PbSnMo6 [Pm-3], biaxially strained by +1.5% in the (001) plane, cell otherwise fixed by PET-OMAD-S (machine-learned potential) => strain energy per atom 11.84 meV/atom, average of the two in-plane principal stresses (tension taken as positive) 7.372 GPa
AuUSb2 [P4/nmm], biaxially strained by +1% in the (001) plane by SevenNet-0 (machine-learned potential) => strain energy per atom 1.213 meV/atom, average of the two in-plane principal stresses (tension taken as positive) 0.813 GPa
ordered Sc4Al0.5In0.5BiN2 [Imm2], biaxially strained by +1% in the (001) plane by PET-OMAD-S (machine-learned potential) => strain energy per atom 2.094 meV/atom, average of the two in-plane principal stresses (tension taken as positive) 1.956 GPa
Ru [Fm-3m], -1% biaxial strain in the (111) plane by EAM (force field) => strain energy per atom 6.141 meV/atom, average of the two in-plane principal stresses (tension taken as positive) -6.415 GPa
Sb2AsS2 [C2/m], biaxially strained by +1.5% in the (001) plane by rVV10 => strain energy per atom 2.309 meV/atom, average of the two in-plane principal stresses (tension taken as positive) 0.935 GPa
ordered SrAgP0.5Sb0.5 [P-6m2], biaxially strained by +4.5% in the (10-10) plane, cell otherwise fixed by HSE06 => strain energy per atom 32.97 meV/atom, average of the two in-plane principal stresses (tension taken as positive) 4.010 GPa
In2GaPBi2 [I-4m2], under +1.2% shear between [001] and [110] by PET-OMAD-S (machine-learned potential) => strain energy per atom 0.385 meV/atom, shear stress 0.314 GPa
1T-PtS2, under +4.5% shear between [11-20] and [0001] by r2SCAN+D3(BJ) => strain energy per atom 3.103 meV/atom, shear stress 1.186 GPa
Sc2CI2 [P-3m1], biaxially strained by -1.5% in the (0001) plane, cell otherwise fixed by rev-vdW-DF2 => strain energy per atom 5.373 meV/atom, average of the two in-plane principal stresses (tension taken as positive) -2.557 GPa
XeC2O4F2 [C2/m], biaxially strained by -3% in the (100) plane by r2SCAN+D3(BJ) => strain energy per atom 2.314 meV/atom, average of the two in-plane principal stresses (tension taken as positive) -0.435 GPa
Si5S6 [C2/m], ε_[100] = -0.8%, uniaxial by PET-OMAD-S (machine-learned potential) => strain energy per atom 0.268 meV/atom, uniaxial stress (tension positive) -0.631 GPa
ordered Cd0.8Hg0.2Te0.4Se0.6 [Cm], biaxially strained by -1.5% in the (100) plane by PBEsol => strain energy per atom 3.406 meV/atom, average of the two in-plane principal stresses (tension taken as positive) -1.106 GPa
Sn2ZrS4Se2 [C2/m], biaxially strained by +3% in the (001) plane by rev-vdW-DF2 => strain energy per atom 15.49 meV/atom, average of the two in-plane principal stresses (tension taken as positive) 3.168 GPa
TaMoReSe6 [Cm], +0.75% shear strain between [001] and [010] by r2SCAN+D3(BJ) => strain energy per atom 0.158 meV/atom, shear stress 0.319 GPa
Zn4CdMgO6 [P3], biaxially strained by -1.5% in the (0001) plane by PBEsol => strain energy per atom 3.496 meV/atom, average of the two in-plane principal stresses (tension taken as positive) -2.871 GPa
TaS2, atomically thin sheet, -2.4% in-plane uniaxial strain perpendicular to the shortest lattice vector by MACE-MPA-0 (machine-learned potential) => strain energy per atom 4.625 meV/atom, σ2D (uniaxial, tensile positive) -1.923 N/m
Ag3AsS4 [Pmn2_1], biaxially strained by +1% in the (100) plane by PET-OMat-S (machine-learned potential) => strain energy per atom 1.044 meV/atom, average of the two in-plane principal stresses (tension taken as positive) 0.704 GPa
HfSrBaS4 [Cmmm], biaxially strained by +1% in the (001) plane, cell otherwise fixed by PET-MAD-S 1.6 (machine-learned potential) => strain energy per atom 2.249 meV/atom, average of the two in-plane principal stresses (tension taken as positive) 1.324 GPa
C [R-3m], under +3.6% shear between [1-100] and [11-20] by BEEF-vdW (remark: doubtful: the cell may not be fully relaxed) => strain energy per atom 15.42 meV/atom, shear stress 13.85 GPa
CB4Cl6O [R3m], under +1.5% shear between [0001] and [11-20] by PET-OMAD-S+D3(BJ) (machine-learned potential) => strain energy per atom 0.008 meV/atom, shear stress 0.029 GPa
InAg2RhLa4 [R-3m], biaxially strained by +3% in the (0001) plane by PET-OMAD-S (machine-learned potential) => strain energy per atom 14.48 meV/atom, average of the two in-plane principal stresses (tension taken as positive) 2.875 GPa
Co3MoSi4 [R3], biaxially strained by -3% in the (10-10) plane by r2SCAN (remark: doubtful) => strain energy per atom 27.47 meV/atom
Al2Pd [Fm-3m], biaxially strained by -0.5% in the (110) plane by SevenNet-l3i5 (machine-learned potential) => strain energy per atom 0.201 meV/atom, average of the two in-plane principal stresses (tension taken as positive) -0.389 GPa
4H-GeC, ε_[0001] = -4.5%, uniaxial by MACE-MPA-0 (machine-learned potential) => strain energy per atom 28.75 meV/atom, uniaxial stress (tension positive) -16.76 GPa